Simulation summary

- a-InGaZnO4 model prepared by cooling at 270 K/ps, O vacancy (charge +1; the missing O was bonded to 1 In and 3 Zn; nearest metals In at 1.8 Å, Zn at 2.2 Å, Zn at 2.4 Å, Zn at 2.5 Å and Ga at 3.5 Å): HSE06 on r2SCAN geometries (remark: not checked against measurements; a learned potential made the glass; it may ionize in a larger cell; this form is never the stable one in HSE06) standard deviation of the full EPR spectrum due to In, Ga and H hyperfine splittings 373.0 mT, rms width of the whole ESR spectrum from In, Ga and H hyperfine coupling with the dominant nucleus omitted 12.2 mT, PR_spin (fraction of cell, ≈170 atoms) 0.036